Computed values

We ran r2SCAN meta-GGA on Pd6MgSi4 (P-6m2, no. 187) and found that its Re(ε) at 633 nm is -0.67 and its dielectric loss factor ε″ at 633 nm wavelength is 14.

We ran r2SCAN meta-GGA on Al2Zn2Ba (I4/mmm, no. 139) and found that its Re(ε) at 633 nm is -2.3 and its dielectric loss factor ε″ at 633 nm wavelength is 19.

We ran r2SCAN meta-GGA on Ga3Cu5Y2 (Ibam, no. 72) and found that its Re(ε) at 633 nm is -12 and its dielectric loss factor ε″ at 633 nm wavelength is 7.4.

We ran r2SCAN meta-GGA on Fe3Si (Fm-3m) and found that its Re(ε) at 633 nm is 6.9 and its dielectric loss factor ε″ at 633 nm wavelength is 43.

We ran r2SCAN meta-GGA on SrIn4Sn4 (P42/nmc) and found that its Re(ε) at 633 nm is -26 and its dielectric loss factor ε″ at 633 nm wavelength is 35.

When In3AgPt2Y2La (Amm2, no. 38) is calculated with r2SCAN meta-GGA, the Re(ε) at 633 nm is -2.7 and the dielectric loss factor ε″ at 633 nm wavelength is 20.

When Ga3ZnPt2 (Pmc21, no. 26) is calculated with r2SCAN meta-GGA, the Re(ε) at 633 nm is 3.1 and the dielectric loss factor ε″ at 633 nm wavelength is 21.

We ran r2SCAN meta-GGA on TiMo2AlC2 (P63/mmc) and found that its Re(ε) at 633 nm is 7.5 and its dielectric loss factor ε″ at 633 nm wavelength is 17.

When La2PtCu4Ga3 (P-4m2) is calculated with r2SCAN meta-GGA, the Re(ε) at 633 nm is -8.0 and the dielectric loss factor ε″ at 633 nm wavelength is 15.

We ran r2SCAN meta-GGA on AlRhCa (Pnma, no. 62) and found that its Re(ε) at 633 nm is -4.9 and its dielectric loss factor ε″ at 633 nm wavelength is 22.

We ran r2SCAN meta-GGA on BiAl2Au10 (Fmmm, no. 69) and found that its Re(ε) at 633 nm is -16 and its dielectric loss factor ε″ at 633 nm wavelength is 17.

When Rh6SrSbAs3 (P-6m2, no. 187) is calculated with r2SCAN meta-GGA, the Re(ε) at 633 nm is 5.9 and the dielectric loss factor ε″ at 633 nm wavelength is 22.

We ran r2SCAN meta-GGA on TaMoPt2 (P4/mmm) and found that its Re(ε) at 633 nm is 3.5 and its dielectric loss factor ε″ at 633 nm wavelength is 34.

We ran r2SCAN meta-GGA on Co9MnV2 (P4/mmm, no. 123) and found that its Re(ε) at 633 nm is -2.8 and its dielectric loss factor ε″ at 633 nm wavelength is 31.

When HfTaNb3 (Cmcm) is calculated with r2SCAN meta-GGA, the Re(ε) at 633 nm is -6.3 and the dielectric loss factor ε″ at 633 nm wavelength is 9.4.

We ran r2SCAN meta-GGA on CaMg3In2 (C2/m) and found that its Re(ε) at 633 nm is -15 and its dielectric loss factor ε″ at 633 nm wavelength is 28.

When CuZrSi (P4/nmm, no. 129) is calculated with r2SCAN meta-GGA, the Re(ε) at 633 nm is 7.3 and the dielectric loss factor ε″ at 633 nm wavelength is 17.

When RhNi3Mg2 (P63/mmc, no. 194) is calculated with r2SCAN meta-GGA, the Re(ε) at 633 nm is -5.7 and the dielectric loss factor ε″ at 633 nm wavelength is 22.

When Cu2PtLa8 (C2/m, no. 12) is calculated with r2SCAN meta-GGA, the Re(ε) at 633 nm is -12 and the dielectric loss factor ε″ at 633 nm wavelength is 23.

We ran r2SCAN meta-GGA on PtAlTeO6 (P42nm) and found that its Re(ε) at 633 nm is 2.1 and its dielectric loss factor ε″ at 633 nm wavelength is 1.4.

We ran r2SCAN meta-GGA on Pt2HfScCa (I-4m2, no. 119) and found that its Re(ε) at 633 nm is 1.9 and its dielectric loss factor ε″ at 633 nm wavelength is 12.

We ran r2SCAN meta-GGA on LaSi2 (P6/mmm, no. 191) and found that its Re(ε) at 633 nm is -11 and its dielectric loss factor ε″ at 633 nm wavelength is 15.

We ran r2SCAN meta-GGA on Zr4NbAu3 (P4/mmm) and found that its Re(ε) at 633 nm is -6.3 and its dielectric loss factor ε″ at 633 nm wavelength is 15.

When Cu2Pt5Rh (Pbam, no. 55) is calculated with r2SCAN meta-GGA, the Re(ε) at 633 nm is -20 and the dielectric loss factor ε″ at 633 nm wavelength is 22.